## otherwise clean GaAs(110) under +1.5% in-plane strain, reaction H* + H* → H2(g) (recombinative desorption) at two bonded surface atoms (Ga-H and As-H), 1.39 nm² cell
transition-state theory on rev-vdW-DF2//r2SCAN+rVV10 results
remark: r2SCAN+rVV10 missed its lab check on barriers; a higher saddle may lie on the way
log10 of k in 1/s for the activated step at a temperature of 400 °C: 3.9
log10 of k in 1/s for the activated step at a temperature of 550 °C: 5.6
log10 of k in 1/s for the activated step at a temperature of 700 °C: 6.8

## NbB2 (P6/mmm), sodium substitutional on niobium (Na_{Nb})
RPBE on r2SCAN geometries results
remark: not checked against measurements
heat of solution of sodium (references: bulk Na and bulk Nb): 2.02 eV